Computed values

At the ωB97M-V//ωB97X-D3(BJ) level, the gas-phase dissociation TeMe(SMe)⁺ → TeMe⁺ + SMe (remark: not checked against measurements) shows a D(0 K) of 2.79 eV. At the RPBE//r²SCAN+rVV10 level, the etch step *Ga + *AsH2 + HF(g) → *Ga-F + AsH3(g) (HF turning AsH2 into AsH3; once the site has reacted with 1 HF) on GaAs(110), with one OH on each top Ga and one H on each top As (A = 1.35 nm² per surface cell) (remark: not checked against measurements; a surface atom is also pulled from its site; includes a rearrangement after desorption; the surface is metastable, as it has a lower form) shows a desorption energy of the product molecule of -1.08 eV. According to optB88-vdW//rev-vdW-DF2, W(N(CH3)2)2 adsorbed on Si-terminated tetragonal WSi2(112) (remark: the same calculation in rev-vdW-DF2 missed its lab check) has a formation energy taking W(s), CH₄(g), NH₃(g) and H₂(g) as the reference states of 1.86 eV. According to r²SCAN ΔSCF on r²SCAN+rVV10 geometries, a surface Zn atom (bonded to 3 O; 1.0 Å below the adsorbate-free surface's top heavy atom) beside the adsorbed product of the step Hf(NEtMe)4 → Hf(NEtMe)3* + NEtMe* on bare wurtzite ZnO(10-10) surface (adsorption density 0.75 nm⁻²) (remark: its lab check passed, but had no case like this; its calibration, in a metal, may not carry over; the product may have lower forms) has a Zn 2p3/2 core ionization energy (relative to the vacuum level of the surface with no adsorbate, calibrated using one experimental peak) of 1026.80 eV. According to RPBE on rescaled r²SCAN geometries, a free-standing 1.17 nm thick (10-10) film of Ru (P63/mmc) (10 atomic layers, both faces Ru-terminated and cut 0.78 Å above the next layer, 300 K, current along [1-210]) (remark: not checked against measurements; functionals differ widely on its moments) has a ballistic electrical conductance per unit transverse length of 20.4 G₀/nm, an area-normalized ballistic conductance of 1.34 ×10¹⁵ S/m², a specific ballistic conductance (G/A) divided by its bulk value of 0.932, a ratio of electrical conductivity to that of the bulk for a common constant relaxation time of 0.665 and a majority-spin fraction of the ballistic conductance of 51 %. According to r²SCAN+rVV10//rev-vdW-DF2, the reaction Cu(iPr-amd)* → Cu(CH3CH(CH3)NC(CH3)NC(CH3)CH3)* + H* on Cu(111) (iPr-amd: N,N'-diisopropylacetamidinate) (remark: the same calculation in rev-vdW-DF2 missed its lab check) has a reaction barrier measured from the adsorbed reactant of 0.82 eV and a transition-state energy relative to the gas-phase reactant of -2.75 eV. At the HSE06 + Boltzmann transport with a constant mean free path level, Ru₃Sn₇ intermetallic (Im-3m) (after r2SCAN structural relaxation) (remark: not checked against measurements) shows a three-axis average of the transverse orbital MR at a field-mean free path product of 100 T nm of 4.7 %, a three-axis average of the transverse orbital MR at a field-mean free path product of 1000 T nm of 110 %, an orbital magnetoresistance with field parallel to current (average of three axes, B times mean free path = 100 T nm) of 3.0 % and an orbital magnetoresistance with field parallel to current (average of three axes, B times mean free path = 1000 T nm) of 37 %. At the rev-vdW-DF2 level, the reaction SiBr* + H* → HBr* + Si* on Si-terminated hexagonal MoSi2(10-11) (remark: this method missed its lab check) shows an activation barrier with respect to the separately adsorbed reactants of 1.77 eV.